{"compound": "initially adsorbate-free β-Ga2O3(010) surface in a rearranged configuration, with O atoms replaced at an areal density of 7.3 nm⁻², each by 2 F", "system": "1.37 nm² slab cell", "method": "r2SCAN+rVV10", "remark": "a rebuilt layer, which a real surface needn't reach; from a provisional projection", "mean ICOHP for F-Ga pairs where the added F binds to 2 Ga [eV]": -4.64, "avg. F-Ga bond order from ICOBI, added F on 2 Ga": 0.39}